DFT results

- bare (10-10) face of AlN, reaction B(C2H5)3(g) → B(C2H5)2* + C2H5* (dissociative adsorption; B(C2H5)2 goes to the N atom and C2H5 to the Al atom) at two top atoms that face each other across a trough (bare Al and bare N), periodic cell with a 1.23 nm² cross section: r²SCAN+rVV10 μz(TS) − μz(initial surface) per cell with z pointing out of the surface 0.48 e Å, change in the outward cell dipole on forming the adsorbed products, relative to the surface before the step 0.47 e Å
- vitreous WO3, reaction W-O + HBr → W-Br + H-O of one molecule with one W-O bond, attack on the W of an WO5 unit at one 2.02 Å bond chosen for a low saddle point, leaving O shared by 2 W with a bridging angle of 145°: PBE0-D3(BJ) on r²SCAN+rVV10 geometries (remark: the same calculation in r2SCAN+rVV10 missed its lab check on reaction energies; a learned potential made the glass; other bonds change too; its cells are open ones, with large voids; the search is unsure in glasses with a metal; the molecule splits at another bond first; the attacked bond doesn't fully break) product-state energy with the free molecule plus empty glass as the zero of energy (negative = more stable) -0.73 eV
- Mo2C (Pbcn), Si migration by the vacancy mechanism, on Mo's site, paired with a vacancy of Mo, axes a < c < b: PBEsol on r²SCAN geometries (remark: not checked against measurements; activation energies built on it missed their lab check) diffusion barrier along [001] 2.92 eV, upper bound on the barrier to 3D long-range migration, Em 2.94 eV, energy of the highest solute–vacancy exchange transition state above the lowest-energy solute–vacancy pair 2.92 eV
- bare (001) surface of C54-TiSi2, surface Ti atom (bonded to 8 Si, and to Cl of the adsorbate; 0.1 Å above the adsorbate-free surface's top heavy atom; one of 2 alike) beside reacted MoOCl4 (split into Cl2Mo (on Si and Ti), O (on Si and Ti) and 2 × Cl (on Ti)), at a coverage of 0.64/nm²: PBEsol ΔSCF on r²SCAN+rVV10 geometries (remark: its lab check passed, but had no case like this; the thin slab distorts; the surface is metastable, as it has a lower form; other products may be lower) Ti 2p3/2 chemical shift referenced to the substrate's own Ti 2p3/2 line 0.82 eV
- adsorbate-free Rh (111) facet, N atom (in a molecule with no bond to the surface; bonded to 2 C and Si) of intact adsorbed SiH3(NiPr2), at a coverage of 1.01/nm²: PBEsol ΔSCF on r²SCAN+rVV10 geometries (remark: not checked against measurements; at best metastable, as a reacted form is lower; the hole is probably overscreened in this small cell) vacuum-referenced N 1s BE shift (adsorbate-free substrate's work function added) from the gas-phase SiH3(NiPr2) value for N with bonds to 2 C and Si -0.60 eV
- single S adatom on one-layer MoTe2: GGA-PBEsol (remark: not checked against measurements) ΔE_ads from the free atom (negative = exothermic) -2.384 eV
- Ni(111) (clean surface), ordered monolayer of the sulfonic acid C4H10O3S (R-SO3H → RSO3* + ½ H2, R = butyl), areal density 3.21 nm⁻², 1-molecule supercell: rev-vdW-DF2 (remark: not checked against measurements; uncertain by about 0.2 μB) ΔM_spin of the FM slab upon adsorption 0.2 μB per molecule
- NbC (Fm-3m), F migration by the interstitial mechanism, at rest F takes a site of C and pushes that atom out, at the highest saddle for diffusion in three dimensions, F next to 1 C and 3 Nb, host C displaced off the lattice sites: r²SCAN net Bader charge of fluorine -0.78 e, V_Bader(F) 7.7 Å^3
- amorphous gallium-zinc oxide (2:1 Ga:Zn), O atom (of a hydroxyl; neighbours Ga at 1.85 Å (which has 4 O), Ga at 1.87 Å (4 O); H at 1.053 Å; 1.05 Å from the defect) at interstitial H (charge +1; as a hydroxyl; nearest metals Ga at 2.2 Å, Ga at 2.4 Å, Ga at 2.6 Å, Ga at 3.1 Å and Zn at 3.3 Å), broadening width 1 eV, energies corrected to reproduce the experimental peak in ZnO: r²SCAN with a full core hole (remark: not checked against measurements; a learned potential made the glass) O K-edge XAS peak cross-section (1st of 2 peaks) 0.94 Mb, absolute height of the 2nd of 2 peaks in the oxygen K-edge absorption spectrum 1.59 Mb
- Ir(111) with a (2×2) O adlayer at quarter-monolayer coverage in fcc hollows, band of the C-C stretch of CH bonded to two C and Ru (mixed with the bend of CH bonded to two C and Ru; the higher in wavenumber of 2 such; 2 modes per cell) at the reacting site after the step RuCp2 → Ru(C5H5)* + C5H5*, lateral cell size 1.0 nm²: rev-vdW-DF2 (remark: such values missed their lab check in r2SCAN+rVV10; the product may have lower forms) mean harmonic wavenumber weighted by IR intensity 1340 cm^-1
- monoclinic hafnium oxide, Mg–Ti complex (Mg_Hf–Ti_Hf), charge -1, spin 1/2, about C1 symmetry, nucleus: O with 3 Hf at 2.05 to 2.19 Å, 2.61 Å from the atom with the most spin: HSE (remark: this charge is never the stable one; the sign means little, as η is near 1) ¹⁷O quadrupole coupling constant 1.55 MHz, nuclear quadrupole coupling asymmetry η 0.95
- NiCl adsorbed on Ni-terminated δ-Ni2Si(100) (axes b < a < c) precovered with 15.3 Si per nm², 1.05 nm² cell: optB88-vdW//rev-vdW-DF2 (remark: the same calculation in rev-vdW-DF2 missed its lab check on clean surfaces; a bond is so stretched that an adsorbate may be little more than its pieces) E_f [reference phases: Ni(s), HCl(g), H2(g)] -1.37 eV, ΔE_ads relative to the clean surface (positive = weaker adsorption) -0.03 eV
- HCHO adsorbed on Mo(110) precovered with 2.3 (Cp) per nm², 1.75 nm² cell: rev-vdW-DF2 adsorbate net charge from Bader charge analysis -1.02 e, work function change upon adsorption, ΔΦ 0.09 eV, largest harmonic frequency of the adsorbed species 2888 cm^-1
- amorphous indium-gallium oxide (2:1 In:Ga), O atom (bonded to 2 In and 2 Ga; 2.91 Å from the defect) at an O vacancy holding two H (charge 0; as two H on metals; the missing O was bonded to 1 In and 2 Ga; nearest metals Ga at 1.9 Å, Ga at 2.0 Å, In at 2.5 Å, In at 3.1 Å and In at 3.3 Å): HSE06 on r²SCAN geometries (remark: such values missed their lab check; a learned potential made the glass) electric quadrupole coupling constant C_Q of the O-17 nucleus 1.28 MHz
- diamond cubic Si (Fd-3m), Te on Si's site next to interstitial C, in its lowest form at each charge: HSE E_f(strained) − E_f(unstrained) for q = +2 at EF = E_VBM, hydrostatic ΔV/V0 = -1.5% 175 meV, E_f(strained) − E_f(unstrained) for q = +2 at EF = E_VBM, hydrostatic ΔV/V0 = +1.5% -173 meV, ΔEf at -2% biaxial strain in the (001) plane, lowest-energy defect orientation, q = +2, EF = E_VBM 210 meV, ΔEf at +2% biaxial strain in the (001) plane, lowest-energy defect orientation, q = +2, EF = E_VBM -209 meV, change in defect formation energy at -1% strain under uniaxial stress along [110] for charge state +2, most favorable orientation, Fermi level at the VBM 116 meV, change in defect formation energy at +1% strain under uniaxial stress along [110] for charge state +2, most favorable orientation, Fermi level at the VBM -86 meV
- amorphous indium-gallium oxide (1:5 In:Ga), O atom (bonded to 3 Ga; 2.74 Å from the defect) at interstitial H (charge -1; as a hydroxyl; nearest metals Ga at 2.2 Å, In at 2.6 Å, Ga at 2.8 Å, Ga at 2.8 Å and Ga at 3.1 Å): r²SCAN (remark: not checked against measurements; a learned potential made the glass; metals trap two of the electrons, and in HSE06 such forms are almost never as stable as charge +1; includes a lasting rearrangement of the glass; without the cell's charged background, about 0.2 eV higher per unit of positive charge; with the core hole its sign may differ) initial-state oxygen 1s core-electron binding energy minus its mean value in the film without defects -0.08 eV, initial-state oxygen 1s core-electron binding energy minus that of the same atom without the defect 0.05 eV
- BN (F-43m), B on N's site, net spin 2 μB at charge 0 and 1 μB at charge -1: HSE (remark: the spin is unsure; such energies were too low in their lab check) Eem for electron capture at q = 0 (vertical, if radiative) 2.46 eV, vertical optical ionization energy, electron to the conduction band, initial charge state -1 3.98 eV, classical (Franck-Condon) emission energy for radiative hole capture at charge -1 1.81 eV, vertical optical transition energy for hole ionization at q = 0 3.33 eV
- Ge(111), with one H on each top Ge atom, etch step (*Ge)GeF3 + HF(g) + HF(g) → *GeH + GeF4(g) + HF(g) (HF breaking the last Ge-Ge back bond, with a second HF as the proton's relay; once the site has reacted with 2 HF), 1.25 nm² cell: r²SCAN+rVV10 (remark: this method missed its lab check on barriers; may include the relief of strain in an etched pit; other bonds change too) energy barrier for the reverse reaction, starting from an intermediate 0.89 eV
- gallium nitride, interstitial Au atom, charge +2, spin 1/2, about Cs symmetry, nucleus: Ga with 4 N at 1.88 to 2.22 Å, 1 Au at 2.33 Å and 3 Ga at 2.57 to 2.73 Å, part of the defect, 3.54 Å from the atom with the most spin: DD-PBE0 on HSE06 geometries (remark: the isotropic part lacks core polarization) isotropic hyperfine parameter a(⁶⁹Ga) -4.40 MHz, axial hyperfine coupling constant b of ⁶⁹Ga (with A∥ = a + 2b) -1.08 MHz
- F loss from RuF5* to give RuF4* and F* on the Al-terminated (100) facet of RuAl already carrying 22.3 Ru adatoms per nm², simulation cell of 1.07 nm² in the surface plane: rev-vdW-DF2 (remark: the layer has a lower arrangement that the search missed; counts from the reactant's rearranged layer; the layer is metastable; further bonds break past the saddle) Ru-F bond length in the transition state (breaking bond) 2.32 Å, imaginary frequency of the transition state (magnitude, rigid slab) 111 cm^-1, net QTAIM charge on the adsorbate in the transition state -1.62 e, ZPE correction to the forward barrier -0.04 eV
- O_i defect in amorphous In-Ga-Zn oxide, cation ratio In:Ga:Zn = 3:2:1, relative to (1/2)O2 with EF at the CB minimum, site whose relaxed q = 0 state is a peroxy group, bonds in Å: first O to Ga 1.88 and In 2.26, second O to In 2.10 and 2.24: DD-PBE0 (remark: a learned potential made the glass; not checked against measurements, and a related check on crystals missed; a single hole may be bound too weakly; one site in one model) E_f (q = -1) 0.24 eV
- isolated slab with 6 metal-atom layers built from bulk P42/nmc ZrO2 in the (101) orientation, indexed on a 3.6 × 3.6 × 5.2 Å cell, with 2 H2O taken up on each face, doped with 1 La for Zr and 1 interstitial H per 45 Å² cell, dopants in the outermost cation layer: r²SCAN+rVV10 (remark: this method missed its lab check; includes a lasting rearrangement of the host) La segregation energy with respect to the middle of the slab (negative values favour segregation) -1.773 eV per La
- non-passivated (11-20) surface of 4H-SiC, O atom (in OH; bonded to H, and to Si of the surface) of reacted H2O (split into OH (on Si) and H (on C)), at a coverage of 0.93/nm²: r²SCAN on r²SCAN+rVV10 geometries (remark: other products may be lower) Q_Bader of O (ground state) -1.50 e, final-state Bader charge of O, including the core-hole charge -0.94 e, extra electrons in the adsorbate's Bader volumes with the core hole relative to the ground state (overestimate of charge transfer) 0.26
- InAl3As4 (P-43m), N replacing As, ordered phase of the alloy: HSE (remark: a charge may not be stable) ε(0/-2) − Ev 2.12 eV, Ec − ε(0/-2) 0.03 eV
- antipolar o-Hf0.5Zr0.5O2 (Pbca), film constrained in plane to the (101) net of the polar phase, biaxially strained by +2%, own lowest-energy orientation, alloy modeled by one Hf16Zr16O64 SQS: HSE06 on r²SCAN+rVV10 geometries (remark: not checked against measurements) theoretical energy band gap 5.50 eV
- aqueous-phase [WOF(OH)3]−, distorted trigonal bipyramidal, doublet: B3LYP-D4/C-PCM with no outer waters harmonic wavenumber of the highest-frequency mode 3768 cm^-1
- bare Ta(110), C atom (in C5MoO5; bonded to O and Mo; one of 2 alike) of the adsorbed product of the step Mo(CO)6 → Mo(CO)5* + CO*, coverage 0.81 per nm²: r²SCAN+rVV10 (remark: the product may have lower forms) r(C-O) 1.15 Å, r(C-Mo) 1.99 Å, perpendicular height above the outermost heavy atom of the adsorbate-free substrate 3.6 Å
- fluorinated α-Al2O3(0001) (terminal F 5.1 nm⁻², bridging F 5.1 nm⁻²), recoil ejection of AlF from the surface, one trajectory at a recoil energy of 33.07 eV, collective outward-normal kick to AlF including bridging ligands, 5 Al-O and 2 F-Al surface bonds, Al 3.24 Å below the highest atom, 1.37 nm² cell, 0 K, departing species defined as the kicked atoms and any ligands hanging on them, excluding any that split off: r²SCAN molecular dynamics restoring force on the departing fragment at 4.61 fs 7.59 eV/Å, restoring force on the departing fragment at 9.43 fs 6.83 eV/Å, restoring force on the departing fragment at 13.72 fs 7.34 eV/Å, restoring force on the departing fragment at 19.09 fs 5.52 eV/Å, restoring force on the departing fragment at 24.79 fs 4.50 eV/Å, restoring force on the departing fragment at 31.21 fs 5.15 eV/Å
- a-SiO2 surface, OH coverage 4.1 nm⁻², reaction O-H* + O-WCl5* → (O)2WCl4* + HCl (later ligand exchange; following O-H* + WCl6 → O-WCl5* + HCl; the grafted W is bonded to one O of the surface), 1.45 nm² slab cell: transition-state theory on HSE06-D3(BJ)//r²SCAN+rVV10 (remark: r2SCAN+rVV10 missed its lab check on barriers; may be largely strain; one patch of a glass that a learned potential made) base-10 logarithm of the barrier-crossing rate constant in s⁻¹ at 100 °C -13.4, base-10 logarithm of the barrier-crossing rate constant in s⁻¹ at 200 °C -8.0, base-10 logarithm of the barrier-crossing rate constant in s⁻¹ at 300 °C -4.6, base-10 logarithm of the barrier-crossing rate constant in s⁻¹ at 400 °C -2.1
- zinc-blende SiGe, Ag replacing Si, an ordered alloy, charge 0, spin 1/2, about Cs symmetry, nucleus: Si with 4 Ge at 2.37 to 2.41 Å, 2.37 Å from the atom with the most spin, mean of 2 alike: HSE (remark: not the lowest state that a search found; not HSE06's ground state; may be spin-contaminated; sensitive to the k-mesh; rough, as it's sensitive to the k-mesh; the isotropic part lacks core polarization) Fermi-contact hyperfine coupling a for silicon-29 -6.29 MHz, anisotropic ²⁹Si hyperfine constant b (A∥ = a + 2b) -4.16 MHz
- bare NiAl(110) surface, ordered monolayer of the phosphonic acid C6H7O3P (R-PO(OH)2 → RPO3H* + ½ H2, R = phenyl), areal density 3.46 nm⁻², 2-molecule supercell: r²SCAN+rVV10 on rev-vdW-DF2 geometries (remark: not checked against measurements) energy of reaction per attached molecule starting from the unfunctionalised substrate and the gas (negative if downhill) -2.62 eV, φ (uncoated substrate) 4.88 eV
- MoH2Cp2 adsorbed on Si-terminated tetragonal MoSi2(112) precovered with 6.1 Cl per nm², simulation cell of 1.65 nm² in the surface plane: RPBE//rev-vdW-DF2 (remark: the same calculation in rev-vdW-DF2 missed its lab check on clean surfaces; the surface itself rearranges; includes a transfer of charge that depends on the cell, and is probably overstated; the search may have missed a lower arrangement of the layer; may include a further rebuilding of the surface) binding energy to the surface (negative if bound) -0.14 eV